Calculations on a (1 0 0)-oriented surface of tetragonal MgY4In3 (I4/mmm) (7.9 Å thick film) with N12 (remark: doubtful: it includes the strain energy of another functional's geometry) yield a surface energy of 1.12 J/m2. Calculations on a (0 0 1)-oriented surface of monoclinic VGe2O6 (C2/c) (5.2 Å thick film) with GGA-PBEsol yield a surface energy of 0.95 J/m2. Calculations on a (0 1 0)-oriented surface of orthorhombic TiCoNi2Al2 (Cmmm) (12.4 Å thick film) with optPBE-vdW (remark: doubtful: it includes the strain energy of another functional's geometry) yield a surface energy of 1.42 J/m2. Calculations on the (010) surface of ScHfAu4 (C2/m) (3.5 Å film) with GGA-PBEsol yield a surface energy of 1.75 J/m2. Calculations on a (0 1 0)-oriented surface of monoclinic SrScCuTe3 (P21/m) (8.4 Å thick film) with LDA (remark: doubtful: it includes the strain energy of another functional's geometry) yield a surface energy of 0.62 J/m2. Calculations on the (110) surface of FeCo2Al3 (P4/mmm) (6.0 Å film) with GAM (remark: doubtful: it includes the strain energy of another functional's geometry) yield a surface energy of 2.58 J/m2. Calculations on the (11-20) surface of LaIrSbO6 (P312) (10.6 Å film) with r²SCAN yield a surface energy of 1.32 J/m2. Calculations on a (11-20)-oriented surface of trigonal PdNiIn3 (P-3m1) (4.4 Å thick film) with HSE12s (remark: doubtful: it includes the strain energy of another functional's geometry) yield a surface energy of 0.96 J/m2. With PET-OMAD-S (machine-learned potential), we obtain for a (1 0 0)-oriented surface of tetragonal Sc5Sb4S (I4/mmm) (8.1 Å thick film) a surface energy of 1.04 J/m2. Calculations on a (1 0 0)-oriented surface of tetragonal ScPd7Ge2 (I4/mmm) (8.0 Å thick film) with optPBE-vdW (remark: doubtful: it includes the strain energy of another functional's geometry) yield a surface energy of 1.43 J/m2. Calculations on the (11-20) surface of Hf3TiP4 (P3m1) (9.0 Å film) with GGA-PBEsol yield a surface energy of 1.98 J/m2. Calculations on a (0 1 0)-oriented surface of orthorhombic LaYPd2In4 (Amm2) (6.8 Å thick film) with MACE-MPA-0 (machine-learned potential) yield a surface energy of 0.94 J/m2.